Task: estimate the ωB97M-V//r2SCAN+rVV10 result for AlCl3 adsorbed on bare amorphous InGaZnO4 (coverage 0.86 per nm², intact) (remark: not checked against measurements; one small patch, and a learned potential made the glass; counts from the monomer, though the vapour can be largely dimers).
Answer: adsorption energy (negative if bound) -3.98 eV

Task: estimate the HSE06 result for V_O + 2F near the interface of a-Al2O3 on bixbyite In2O3(001) (0.0 Å inside the bixbyite In2O3 layer, measured from interface 1) (remark: one site in one model).
Answer: net spin moment (charge state 0) 0.00 μB

Task: estimate the r2SCAN result for V_O with 2 added H near the a-HfO2/a-InGa3Zn2O8 interface (1.4 Å deep in a-InGa3Zn2O8, measured from interface 1) (remark: one site in one model; the passivant doesn't stay bonded at the defect; this method missed its lab check).
Answer: O-H bond length (charge state +4) 1.008 Å, harmonic O-H stretch wavenumber (charge state +4) 2867 cm-1, anharmonic O-H stretch wavenumber (charge state +4) 2347 cm-1, harmonic O-D stretch wavenumber (charge state +4) 2087 cm-1 and anharmonic O-D stretch wavenumber (charge state +4) 1827 cm-1

Q: What does scalar-relativistic LDA give for a single gas-phase pair of neutral Ag and Ba atoms (vs. Ecm, classical scattering on the repulsive part of V(r), lowest state found) (remark: not checked against measurements)?
A: The momentum-transfer cross section (at 100 eV) is 5.35 Å², the momentum-transfer cross section (at 300 eV) is 3.52 Å², the momentum-transfer cross section (at 1000 eV) is 2.04 Å² and the momentum-transfer cross section (at 3000 eV) is 1.10 Å².

Task: estimate the LAK on r2SCAN geometries result for an O atom (bonded to 1 Ga and 3 Zn; 3.93 Å from the defect) at interstitial H (charge -1; as H on metal; nearest metals Ga at 1.5 Å, Zn at 2.6 Å, Ga at 3.0 Å, Ga at 3.0 Å and Ga at 3.1 Å) in non-crystalline In–Ga–Zn oxide with [In]:[Ga]:[Zn] = 1:3:2 (remark: such values missed their lab check; a learned potential made the glass; usually not the lowest form at this charge).
Answer: quadrupole coupling C_Q of ¹⁷O 2.54 MHz

Q: What does optB88-vdW//rev-vdW-DF2 give for CCH2CHCCCH2CHC* + O* -> CCHCH2CCCHCHC* + OH* on Ir (111) (remark: the same calculation in rev-vdW-DF2 missed its lab check)?
A: The activation barrier from the separately adsorbed reactants is 1.18 eV.

Task: estimate the transition-state theory on r2SCAN+rVV10 result for the reaction HfCp(NMe2)3 → Hf(C5H5)(NMe2)2* + NMe2* (HfCp(NMe2)3 = (cyclopentadienyl)tris(dimethylamido)hafnium) at a full inhibitor layer of iodoethane (bound by EtI → C2H4* + I* + ½ H2; 2.5 per nm²) on bare ruthenium(0001) (surface cell area 1.57 nm², p = 10 Pa) (remark: not checked against measurements; from a constrained structure, not a true saddle; the inhibitors move aside, over an unknown barrier; with estimated vibrations).
Answer: log10 of the prefactor of the reaction from the adsorbed state in s⁻¹ (250 °C) 8.4 and log10 of the rate constant of the reaction from the adsorbed state in s⁻¹ (250 °C) -15.6

Q: What does HSE06 + Boltzmann transport with a constant mean free path give for In4 Rh2 Zr5 (No. 55) (crystal structure from r2SCAN, cell edges c, a, b in order of increasing length) (remark: not checked against measurements)?
A: The transverse orbital magnetoresistance Δρ/ρ (averaged over three axes, with field times mean free path at 100 T nm) is 5.6 %, the transverse orbital magnetoresistance Δρ/ρ (averaged over three axes, with field times mean free path at 1000 T nm) is 130 %, the longitudinal orbital magnetoresistance Δρ/ρ (averaged over three axes, with field times mean free path at 100 T nm) is 2.1 % and the longitudinal orbital magnetoresistance Δρ/ρ (averaged over three axes, with field times mean free path at 1000 T nm) is 23 %.

Q: What does r2SCAN give for hafnium diboride (No. 191)?
A: The mean Bader charge of Hf is 1.69 e and the mean Bader charge of B is -0.85 e.

Q: What does optB88-vdW//r2SCAN+rVV10 give for (cyclopentadienyl)tris(dimethylamido)hafnium adsorbed on a full inhibitor layer of pivalic acid (bound by tBuCOOH → C5H9O2* + ½ H2; 3.4 per nm²), less one molecule per cell, on bare Cu(111) (1.48 nm² cell) (remark: not checked against measurements; the inhibitors move aside, over an unknown barrier)?
A: The molecular adsorption energy (negative if bound) is -1.39 eV.

Task: estimate the ωB97M-V/SMD//B3LYP-D4 with no outer waters result for [Cu(C3H4N2)(OH)(H2O)3]+ (solvent: water) (square pyramidal, doublet, ligand bound by 1 ring N, protonated at ring N; ligand, in any protonation state: imidazole).
Answer: intrinsic atomic orbital charge on Cu 1.39 e, intrinsic atomic orbital charge on the imidazole ligand 0.16 e, intrinsic atomic orbital charge on the hydroxide ligand -0.76 e, mean intrinsic atomic orbital charge per water ligand 0.07 e, intrinsic atomic orbital charge on the most positive H 0.437 e and spin population on Cu 0.71

Q: What does HSE06 give for a-HfO2/a-InGaZn4O7 interface with a nearby oxygen vacancy (0.2 Å deep in the a-HfO2 layer measured from interface 1, bonded to 2 Hf and 1 Zn) (remark: one site in one model; the defect moves or rebonds away from this site)?
A: The net spin moment (charge state +2) is 0.00 μB and the shortest distance across the vacancy, Hf-Zn (charge state +2) is 3.21 Å.